Within r2SCAN, MoRuIrO6 (P3m1) is found to have an electronic DOS in a window of about ±0.2 eV centered on the Fermi energy of 0.252 states/eV per atom, a spin polarization around the Fermi energy of 8.91 % and a maximum atom-resolved spin moment of 1.369 μB.

tetragonal In₂AuPd (P4/mmm) (at 15 GPa) was studied in r²SCAN+rVV10, where its electronic DOS in a window of about ±0.2 eV centered on the Fermi energy equals 0.237 states/eV per atom and its average Fermi velocity equals 11.74 10⁵ m/s.

epsilon-titanium monoxide was studied in GFN1-xTB (tight binding), where its electronic DOS in a window of about ±0.2 eV centered on the Fermi energy equals 0.828 states/eV per atom.

Within r2SCAN, monoclinic PtNiNb (C2/c) (+4.5% biaxial strain in the (001) plane, other dimensions held) is found to have an electronic DOS in a window of about ±0.2 eV centered on the Fermi energy of 0.734 states/eV per atom, a strain energy of 89.44 meV/atom and an average in-plane stress (tensile positive) of 19.44 GPa.

Ni3In (Pm-3m) (+2% uniaxial strain along [110]) was studied in HSE06, where its electronic DOS in a window of about ±0.2 eV centered on the Fermi energy equals 0.325 states/eV per atom, its spin polarization around the Fermi energy equals -6.30 %, its maximum atom-resolved spin moment equals 0.628 μB, its strain energy equals 2.173 meV/atom and its σ_uniaxial (tensile > 0) equals 2.124 GPa.

orthorhombic SnAl₂Sr₃Ge (Imm2) was studied in HSE06, where its electronic DOS in a window of about ±0.2 eV centered on the Fermi energy equals 0.248 states/eV per atom, its Hill-averaged shear modulus GH equals 30.15 GPa, its isotropic Young's modulus in the Voigt–Reuss–Hill (VRH) scheme equals 72.50 GPa, its isotropic Poisson ratio (VRH) equals 0.202, its polycrystalline longitudinal sound velocity equals 4.496 km/s and its transverse wave speed cT in a polycrystalline solid equals 2.747 km/s.

hexagonal Al₆Zr₂Sc (P6/mmm) was studied in AM05, where its electronic DOS in a window of about ±0.2 eV centered on the Fermi energy equals 0.372 states/eV per atom.

Within SCAN, hexagonal Ag₂Ni₃Ba (P6/mmm) (on the lattice of BaPt3Ag2) is found to have an electronic DOS in a window of about ±0.2 eV centered on the Fermi energy of 0.433 states/eV per atom, a spin polarization around the Fermi energy of -40.38 % and a maximum atom-resolved spin moment of 0.822 μB.

Within AM05, tetragonal BiZnTi (I4/mmm) is found to have an electronic DOS in a window of about ±0.2 eV centered on the Fermi energy of 0.659 states/eV per atom.

Within LDA (VWN), L12 Pd₃Pt (Pm3̄m) is found to have an electronic DOS in a window of about ±0.2 eV centered on the Fermi energy of 1.982 states/eV per atom and an average Fermi velocity of 2.753 10⁵ m/s.

Within rSCAN, Sb4AlNAs4 (I-4) is found to have an electronic DOS in a window of about ±0.2 eV centered on the Fermi energy of 0.077 states/eV per atom.

Within r2SCAN, orthorhombic Zn₂SbTe (Amm2) is found to have an electronic DOS in a window of about ±0.2 eV centered on the Fermi energy of 0.300 states/eV per atom, an average Fermi velocity of 8.917 10⁵ m/s, a direction-averaged ωp of 5.368 eV and an orientationally averaged ρλ figure of merit of 16.52 10⁻¹⁶ Ω m².

Within r2SCAN, rhombohedral Ag₂LaMg (R3̄m) is found to have an electronic DOS in a window of about ±0.2 eV centered on the Fermi energy of 0.771 states/eV per atom and an average Fermi velocity of 4.666 10⁵ m/s.

Within r2SCAN, LaAg2Ga2 (I4/mmm) is found to have an electronic DOS in a window of about ±0.2 eV centered on the Fermi energy of 0.498 states/eV per atom, a direction-averaged ωp of 5.559 eV, an ab-plane unscreened plasma frequency of 4.953 eV, a bare c-axis plasma frequency ωp,c of 6.606 eV, an orientationally averaged ρλ figure of merit of 12.44 10⁻¹⁶ Ω m² and an in-plane ρ0 × λ (⊥ c) of 15.04 10⁻¹⁶ Ω m².

Within AM05, tetragonal TiHfN₂ (I4₁/amd) is found to have an electronic DOS in a window of about ±0.2 eV centered on the Fermi energy of 0.383 states/eV per atom.

hexagonal ZnTi₃O (P6₃/mmc) was studied in PBEsol, where its electronic DOS in a window of about ±0.2 eV centered on the Fermi energy equals 0.954 states/eV per atom, its Hill-averaged shear modulus GH equals 55.61 GPa, its isotropic Young's modulus in the Voigt–Reuss–Hill (VRH) scheme equals 148.3 GPa, its single-crystal elastic constant C11 equals 246.3 GPa, its single-crystal elastic constant C12 equals 95.62 GPa and its single-crystal elastic constant C13 equals 100.6 GPa.

TiGe2 (P6222) was studied in HSE06, where its electronic DOS in a window of about ±0.2 eV centered on the Fermi energy equals 0.358 states/eV per atom.

cubic InZr₇ (Fm3̄m) was studied in WC, where its electronic DOS in a window of about ±0.2 eV centered on the Fermi energy equals 1.393 states/eV per atom.

Within LDA (VWN), tetragonal AgSc₂Si₂ (P4/mbm) is found to have an electronic DOS in a window of about ±0.2 eV centered on the Fermi energy of 0.520 states/eV per atom.

Within PBEsol, orthorhombic VTaNb (Imma) (+1.5% shear strain between [100] and [001]) is found to have an electronic DOS in a window of about ±0.2 eV centered on the Fermi energy of 1.260 states/eV per atom, a strain energy of 0.622 meV/atom and a shear stress of 0.776 GPa.

Within PBEsol+SOC, hexagonal HfSe (P6̄m2) (on the lattice of TiSe) is found to have an electronic DOS in a window of about ±0.2 eV centered on the Fermi energy of 0.080 states/eV per atom.

Within rev-vdW-DF2, tetragonal Pd₂V₃ (I4/mmm) is found to have an electronic DOS in a window of about ±0.2 eV centered on the Fermi energy of 0.901 states/eV per atom.

cubic CrNb₃C₄ (Pm3̄m) (-1% biaxial strain in the (001) plane) was studied in LAK, where its electronic DOS in a window of about ±0.2 eV centered on the Fermi energy equals 0.283 states/eV per atom, its spin polarization around the Fermi energy equals -0.07 % and its maximum atom-resolved spin moment equals 2.488 μB.

trigonal Cu₂SrBaSi₂ (P3̄m1) (on the lattice of BaCaCu2Si2) was studied in r²SCAN+SOC, where its electronic DOS in a window of about ±0.2 eV centered on the Fermi energy equals 0.676 states/eV per atom.